{"formula": "Ag2PdAl3", "sg": "P3m1", "xc": "MACE-MPA-0 (machine-learned potential)", "lowest optical phonon at the zone centre (negative if imaginary) [cm⁻¹]": 35.24}
{"formula": "MgBeMn2Te4", "sg": "R3m", "xc": "MACE-MPA-0 (machine-learned potential)", "remark": "not the ground state", "lowest optical phonon at the zone centre (negative if imaginary) [cm⁻¹]": 28.87}
{"formula": "ZrPd2Cu", "sg": "I4/mmm", "xc": "SevenNet-l3i5 (machine-learned potential)", "lowest optical phonon at the zone centre (negative if imaginary) [cm⁻¹]": 116.8}
{"formula": "Rb2TlLuCl6", "sg": "P4/mmm", "xc": "PET-OMat-S (machine-learned potential)", "lowest optical phonon at the zone centre (negative if imaginary) [cm⁻¹]": -86.56}